Computed values

The reaction Ru(tmm)(CO)3 → Ru(tmm)(CO)2* + CO (Ru(tmm)(CO)3 = tricarbonyl(trimethylenemethane)ruthenium) at a full inhibitor layer of HCOOH (bound by HCOOH + OH* → CHO2* + H2O; 1.4 per nm²) on methyl-terminated amorphous SiO2 with residual OH (2.8 Si-CH3 and 1.4 OH per nm²), a model of SiOCH (1.45 nm² periodic slab model) was studied in optB88-vdW//r2SCAN+rVV10 (remark: not checked against measurements; an unconfirmed saddle; one patch of a glass that a learned potential made; the slab may have a lower form), where its transition-state energy (relative to the separated reactants) equals 1.02 eV, its activation barrier (from the adsorbed state) equals 1.68 eV and its shift of the transition-state energy by the inhibitor (inhibited less uninhibited surface, each at its best site) equals 0.07 eV.

the gas-phase reaction Si(CH2tBu)F3 → SiF3 + CH2tBu was studied in a collision-limit estimate on r2SCAN-D4//PBE0-D3(BJ) (remark: not checked against measurements), where its log10 of an upper bound on the high-pressure rate constant in s⁻¹ (200 °C) equals -22.0, its log10 of an upper bound on the high-pressure rate constant in s⁻¹ (300 °C) equals -14.7 and its log10 of an upper bound on the high-pressure rate constant in s⁻¹ (400 °C) equals -9.5.

wurtzite-type GaN with scandium substituted on 50% of the cation sites (film orientation (0001), -2% biaxial strain, single quasi-random Ga24Sc24N48 supercell, mono-domain) was studied in r2SCAN meta-GGA (remark: not checked against measurements), where its elastic constant C11 equals 275 GPa, its elastic constant C12 equals 152 GPa, its elastic constant C13 equals 132 GPa, its elastic constant C33 equals 211 GPa and its elastic constant C44 equals 68 GPa.

Rhodium replacing gallium (Rh_Ga) in wurtzite gallium nitride (M_tot = 0 μ_B at q = +2, M_tot = 1 μ_B at q = +1) was studied in HSE06 hybrid DFT (remark: such barriers missed their lab check, and real ones can be far lower), where its Marcus capture barrier (electron capture at charge +2) equals 1.21 eV, its classical capture barrier from the configuration-coordinate curves (hole capture at charge +1) equals 0.04 eV and its Marcus capture barrier (hole capture at charge +1) equals 0.03 eV.

Within r2SCAN meta-GGA, Cl impurity at the (10-11) symmetric tilt boundary with [1-210] tilt axis in hexagonal close-packed Ru (solute swapped for a Ru atom 1.4 Å from the plane of the boundary, one per 0.66 nm² of boundary area) (remark: this method missed its lab check) is found to have a segregation energy from a substitutional site in bulk Ru (negative if bound) of -0.28 eV.

Within r2SCAN+rVV10, the reaction Ga-O + H2O → Ga-OH + H-O of one molecule with one Ga-O bond in amorphous Ga2O3 (at one 1.84 Å bond picked as typical, with the attacked Ga bonded to 5 O, and the leaving O to 3 Ga at angles of 99° and 129° to the bond, with the molecule beside it, before it reacts) (remark: a learned potential made the glass; other bonds change too) is found to have a Bader charge of the attacked Ga of 1.94 e, a Bader charge of the leaving O of -1.27 e, a Bader charge of the molecule's O of -1.32 e and a Bader charge of the transferred H of 0.65 e.

The reaction Mo(NMe2)4 → C8H23MoN4* + H* (by C-H scission; Mo(NMe2)4 = tetrakis(dimethylamido)molybdenum) at a full inhibitor layer of butanethiol (bound by BuSH → C4H9S* + ½ H2; 5.9 per nm²), less one molecule per cell, on bare Mo(110) (1.54 nm² cell, gas at 10 Pa) was studied in transition-state theory on optB88-vdW//r2SCAN+rVV10 (remark: not checked against measurements; a higher saddle may lie on the way; an unconfirmed saddle; with estimated vibrations), where its log10 of the reaction probability per collision (250 °C) equals -36.0.

the dissociative attachment process e + WOI2 → O⁻ + WI2 in the gas phase was studied in r2SCAN-D4//ωB97X-D3(BJ) (remark: not checked against measurements), where its thermochemical threshold energy at 0 K equals 6.30 eV.